Calculated properties

## beta-Si3N4, Rh_Si, M_tot = 1 μ_B at q = -4, M_tot = 0 μ_B at q = -5
r2SCAN results
remark: an unsure charge correction; such values missed their lab check
relaxation energy in charge state -4, from the equilibrium geometry of charge state -5: 0.78 eV
Huang–Rhys factor for lattice relaxation after the charge-state change -5 → -4, evaluated in charge state -4: 16
effective phonon energy ħΩ in charge state -4, along the -4/-5 configuration coordinate: 38 meV
relaxation energy in charge state -5, from the equilibrium geometry of charge state -4: 0.83 eV
Huang–Rhys factor for lattice relaxation after the charge-state change -4 → -5, evaluated in charge state -5: 16
effective phonon energy ħΩ in charge state -5, along the -4/-5 configuration coordinate: 44 meV